Computed values

Calculations on spinel Cr2FeO4 with DFT-HSE06 yield a net spin moment of 0.3 μ_B/atom. Measurements on it find a saturation moment per atom of 0.12 μB (spinel, 4 K).

With DFT-PBE, we obtain for CsMn2B2 (I4/mmm) a net spin moment of 0.8 μ_B/atom.

With DFT-PBEsol, we obtain for orthorhombic CoNiPt (#44) a net spin moment of 0.9 μ_B/atom.

With SCAN, we obtain for trigonal Gd2O2Se (#164) a net spin moment of 2.8 μ_B/atom.

Calculations on orthorhombic AsMnO4Rb (#62) with DFT-r2SCAN yield a net spin moment of 0.0 μ_B/atom.

Calculations on Ni2In-type Mn2Sn (P63/mmc) (-0.5% uniaxial strain along [1-100]) with DFT-PBE yield a net spin moment of 2.0 μ_B/atom. In the lab, unstrained Mn2Sn (P63/mmc) shows a saturation moment per atom of 0.9 μB.

With DFT-PBE, we obtain for monoclinic LuMn4Sc3Si4 (#6) a net spin moment of 0.0 μ_B/atom.

With DFT-r2SCAN, we obtain for Ca3Fe2O5 (Immm) a net spin moment of 0.0 μ_B/atom.